Simulation summary

compound & theory & remark & bond dissociation energy at 0 K [eV] \\
\hline
reaction TaCl4I(g) → TaCl3I(g) + Cl(g) & ωB97M-V//ωB97X-D3(BJ) & not checked against measurements & 3.46 \\